| Compound | Symmetry | System | Method | Result | experimental value |
|---|---|---|---|---|---|
| Cs3PdPb4 | Pmmn | - | r²SCAN | incompressibility 13 GPa | - |
| FeCo<sub>2</sub> | I4/mmm | - | r²SCAN | crystal density 8.55 g/cm³; energy relative to competing phases 7 meV per atom; cohesive energy E<sub>c</sub> 4.85 eV per atom; DOS at the Fermi level 0.62 per eV per atom | - |
| Cu2PtSi | I4/mcm | - | r²SCAN | total magnetic moment per atom 0.00 μB/atom | - |
| Zr2Cr3Si5 | P63/mmc | - | r²SCAN | crystal density 4.95 g/cm³; energy relative to competing phases 257 meV per atom; cohesive energy E<sub>c</sub> 4.80 eV per atom; DOS at the Fermi level 0.48 per eV per atom | - |
| Ba2ZnZrS5 | Pmc21 | - | r²SCAN | crystal density 4.08 g/cm³; energy relative to competing phases 90 meV per atom; cohesive energy E<sub>c</sub> 4.75 eV per atom | - |
| SrRu2As2 | I4/mmm | - | r²SCAN | elastic shear modulus 42.6 GPa; tensile modulus 109 GPa | - |
| BePtSe3 | P3m1 | - | r2SCAN+rVV10 | mean atomic volume 19.6 Å³/atom | - |
| HfTa<sub>2</sub>N<sub>4</sub>H<sub>2</sub> | P-3m1 | - | r²SCAN | ΔE<sub>f</sub> -1.14 eV per atom | - |
| Sc3B4C | C2/m | - | a learned potential, on a structure that the potential relaxed and DFT didn't | mean atomic volume of the structure optimised with a machine-learned potential and not with DFT 10.46 Å³/atom; MLIP formation energy (MLIP-relaxed structure, no DFT relaxation) -0.782 eV per atom; ML-potential decomposition energy (negative if stable, structure relaxed by the potential and not by DFT) 40 meV per atom | - |
| SrCdI4 | Cmcm | - | r²SCAN | ΔE<sub>f</sub> -1.31 eV per atom | - |
| BiRh3S6 | R-3m | - | r2SCAN+rVV10 | crystal density 6.20 g/cm³; energy relative to competing phases 204 meV per atom; cohesive energy E<sub>c</sub> 4.24 eV per atom; DOS at the Fermi level 0.34 per eV per atom | - |
| GeS<sub>2</sub> | Pnma | - | r2SCAN+rVV10 | ΔE<sub>f</sub> -0.37 eV per atom | GeS2 (phase not stated): formation enthalpy = -125.4 kJ/mol (298 K) |
| MgRu<sub>2</sub>Te<sub>5</sub> | Pmn2<sub>1</sub> | - | PET-MAD, harmonic, on a structure that the potential relaxed and DFT didn't | lowest zone-center optical phonon frequency (MLIP, imaginary shown as negative) 7 cm^-1; MLIP highest zone-center phonon frequency without the non-analytical correction 292 cm^-1; MLIP-predicted frequency of the softest cell-doubling mode (negative for an unstable mode) 3 cm^-1; largest imaginary phonon frequency from a machine-learning potential (given as negative, 0 if none) 0 cm^-1; MLIP maximum phonon frequency 323 cm^-1; mean phonon frequency ⟨ω⟩ (MLIP) 149 cm^-1 | - |
| Ca2SbN3 | C2/m | - | diffusion Monte Carlo on cohesion (with LDA's fixed nodes) | atomisation energy per atom calculated with diffusion QMC 4.15 eV per atom | - |
| MnFeRu2 | Ama2 | - | PBEsol | ΔE<sub>f</sub> 0.03 eV per atom | - |
| TiTaB<sub>4</sub> | Immm | - | r²SCAN | total magnetic moment per atom 0.00 μB/atom | - |
| InZr<sub>3</sub>F<sub>13</sub> | R-3m | - | r2SCAN+rVV10 | computed VBM–CBM gap 3.59 eV | - |
| Mg<sub>2</sub>HgCdTe<sub>4</sub> | I-4 | light: lamp, lifetime: 1, gap: HSE06, bands: semilocal | a photovoltaic cell's simulation (drift-diffusion, with HSE06's gap and AMSET on r2SCAN's bands) | power conversion efficiency under lamp illumination 29.7 %; V<sub>oc</sub> under lamp light 0.84 V; short-circuit current density J<sub>sc</sub> normalized to lamp irradiance 460 mA/W; fill factor (FF) under the lamp 77 % | - |
| SnTe<sub>2</sub> | P-3m1 | spin polarisation off | r2SCAN+rVV10 | mean atomic volume 32.3 Å³/atom | - |
| S (110) surface | Pnnm | - | r2SCAN+rVV10 | surface energy 0.13 J/m^2 | - |
| Nb<sub>5</sub>Fe<sub>3</sub> | Im-3m | - | r²SCAN | crystal density 8.43 g/cm³; energy relative to competing phases 106 meV per atom; cohesive energy E<sub>c</sub> 5.69 eV per atom; DOS at the Fermi level 0.77 per eV per atom | - |
| CuPN<sub>2</sub> | I-42d | - | r²SCAN | ΔE<sub>f</sub> -0.27 eV per atom | - |
| FeIr<sub>2</sub>Zn | Fm-3m | - | r²SCAN | mean atomic volume 13.4 Å³/atom | - |
| PbHfF6 | Cmme | - | the RPA on formation and cohesion (on r2SCAN's orbitals) | ACFDT-RPA formation energy -3.41 eV per atom; RPA cohesive energy 5.12 eV per atom | - |